Computed values

crystal & space group & system & method & remark & result \\
\hline
4H-SiC & - & pair made of a B substitutional on C and Si on the C site (B_C–Si_C), 4H polytype, charge -1, on the C site with 4 Si at 1.89 Å, atom: B with 4 Si at 1.89 to 1.91 Å, part of the defect & PBEsol ΔSCF on r²SCAN geometries & such values missed their lab check, which had only other elements & ΔEB(B 1s) relative to B_Si (q = -1) -3.61 eV \\
zinc-blende Si0.5Ge0.5 & - & pair made of a B substitutional on Ge and a Sb substitutional on Si (B_Ge–Sb_Si), an ordered alloy, charge 0, atom: B with 3 Si at 2.08 Å and 1 Sb at 2.33 Å, part of the defect & PBEsol ΔSCF on r²SCAN geometries & such values missed their lab check, which had only other elements; one k-point can split like atoms by about 0.3 eV & ΔEB(B 1s) relative to B_Ge (q = -1) 0.58 eV \\
cubic BAs & - & Sc substitutional on B (Sc_B), charge 0, atom: B with 4 As at 2.04 to 2.11 Å and 1 Sc at 2.67 Å, 2.7 Å from the defect & HSE06 ΔSCF on r²SCAN geometries & such values missed their lab check, which had only other elements; one k-point can split like atoms by about 0.3 eV & B 1s core-level binding energy shift from the defect-free crystal 0.24 eV \\
wurtzite GaN & No. 186 & pair made of a B substitutional on Ga and a Li substitutional on Ga (B_Ga–Li_Ga), charge -2, atom: B with 4 N at 1.55 to 1.71 Å, part of the defect & r²SCAN ΔSCF & such values missed their lab check, which had only other elements & ΔEB(B 1s) relative to B_Ga (q = 0) -1.00 eV; initial-state B 1s binding-energy shift with respect to the B_Ga defect with charge 0 -1.03 eV; B 1s XPS shift due to final-state effects (referenced to boron substituting for gallium in the 0 charge state) 0.03 eV \\
Si(100)-(2×1), with one NH2 and one H on each dimer, and every NH2 on the same side of the row & - & B atom (bonded to 3 F, and to N of the surface) of intact adsorbed BF3, coverage 0.85 per nm² & r²SCAN ΔSCF on r²SCAN+rVV10 geometries & not checked against measurements & B 1s BE shift from B with 3 bonded F neighbors in BF3 vapor -4.81 eV; B 1s BE shift, initial-state part (reference: B bonded to 3 F in gas-phase BF3) -1.86 eV; screening contribution to the B 1s binding energy shift with respect to B bound to 3 F atoms in gaseous BF3 -2.95 eV \\
h-BN & P63/mmc & Be on B's site next to O on N's site, at the measured lattice, charge 0, atom: B with 2 N at 1.42 to 1.43 Å and 1 O at 1.44 Å, 1.4 Å from the defect & PBEsol ΔSCF on r²SCAN geometries & such values missed their lab check, which had only other elements & B 1s core-level binding energy shift from the defect-free crystal 1.29 eV \\
HfO2(001) (monoclinic, clean surface) & - & B atom (in BH4; bonded to 4 H, and to Hf of the surface) of reacted B2H6 (split into BH2 (on Hf and O) and BH4 (on Hf)), 0.95 nm⁻² coverage & PBEsol ΔSCF on r²SCAN+rVV10 geometries & not checked against measurements; the surface is metastable, as it has a lower form; other products may be lower & B 1s core-level shift with respect to B bound to 4 H and another B in gaseous B2H6 -2.58 eV \\